Simulation summary

diamond cubic Si (Fd3̄m, no. 227), point defect Y_Si, charge 0, spin 1/2, about C1 symmetry, nucleus: Si with 4 Si at 2.32 to 2.37 Å, 2.32 Å from the atom with the most spin by r2SCAN on HSE06 geometries (remark: sensitive to the k-mesh; the isotropic part lacks core polarization) → ²⁹Si isotropic hyperfine coupling constant -40.1 MHz, ²⁹Si anisotropic hyperfine parameter b (with A∥ = a + 2b) -2.62 MHz
4H-CSi, C_Si–Hᵢ pair, 4H polytype, charge 0, spin 1/2, on the hexagonal site of Si, about Cs symmetry, nucleus: Si with 4 C at 1.88 to 1.94 Å, 3.05 Å from the atom with the most spin, mean of 2 alike by PBEsol on HSE06 geometries (remark: the isotropic part lacks core polarization) → ²⁹Si isotropic hyperfine coupling constant -25.0 MHz, ²⁹Si anisotropic hyperfine parameter b (with A∥ = a + 2b) -1.51 MHz